Sr2FeO2(BO3) (Pnma)
functional: r2SCAN
density ρ: 4.94 g/cc
decomposition energy (negative if stable): 57 meV per atom
cohesive energy of the solid: 5.86 eV per atom

tetragonal rutile VO2
functional: r2SCAN+U
density ρ: 4.67 g/cc
measured: density 4.65 g/cm³ (tetragonal, theoretical density)

Ru2SiSe4 (Fd-3m)
functional: r2SCAN
density ρ: 6.45 g/cc
decomposition energy (negative if stable): 325 meV per atom
cohesive energy of the solid: 4.13 eV per atom
DOS(EF): 0.18 per eV per atom

KSm2AuO5 (P4/mbm, tetragonal), no spin
functional: PBE
density ρ: 7.55 g/cc

La5Tl3 (I4/mcm)
functional: r2SCAN
density ρ: 8.15 g/cc
decomposition energy (negative if stable): -37 meV per atom
cohesive energy of the solid: 3.72 eV per atom
DOS(EF): 0.72 per eV per atom

Hg4OF6 (Fd-3m, cubic)
functional: r2SCAN
density ρ: 9.11 g/cc
decomposition energy (negative if stable): 96 meV per atom
cohesive energy of the solid: 2.21 eV per atom

IrSeI (P3m1, trigonal)
functional: r2SCAN+rVV10
density ρ: 9.05 g/cc
decomposition energy (negative if stable): 115 meV per atom
cohesive energy of the solid: 4.10 eV per atom

MnTeO4 (I41md, tetragonal)
functional: r2SCAN+U
density ρ: 5.81 g/cc
DOS(EF): 0.208 per eV per atom

GdCr2Si2 (I4/mmm, tetragonal)
functional: r2SCAN
density ρ: 6.12 g/cc
cohesive energy of the solid: 4.61 eV per atom
DOS(EF): 0.45 per eV per atom

CsZnAs (Cmcm, orthorhombic)
functional: r2SCAN+rVV10
density ρ: 4.22 g/cc
decomposition energy (negative if stable): 127 meV per atom
cohesive energy of the solid: 2.29 eV per atom

MnCoP (F-43m, cubic)
functional: PBE
density ρ: 6.27 g/cc
decomposition energy (negative if stable): 297 meV per atom
cohesive energy of the solid: 4.47 eV per atom
DOS(EF): 0.54 per eV per atom

KLiSi2 (C2/c, monoclinic)
functional: r2SCAN
density ρ: 1.63 g/cc
decomposition energy (negative if stable): 38 meV per atom
cohesive energy of the solid: 3.09 eV per atom